Q: What does r²SCAN+rVV10 give for the reaction Si3H8(g) → Si2H5* + SiH3* (dissociative adsorption) at two bonded surface atoms (bare Ge and bare Ge) on hydrogen-passivated germanium (110) surface outside the reaction site (1.36 nm² surface cell)?
A: The R_Si–Ge (product, shorter of two bonds formed) is 2.39 Å and the d(Si–Ge) in the product (longer of the two new bonds) is 2.40 Å.

Task: estimate the r²SCAN+rVV10 result for the reaction SiH2Cl2(g) → SiHCl2* + H* (dissociative adsorption) at the two atoms of one dimer (bare Ge and bare Ge) on otherwise H-covered Si(001)-2×1 (2.36 nm² cell).
Answer: d(Si-Ge) of the new bond, product 2.36 Å and d(H-Ge) of the new bond, product 1.53 Å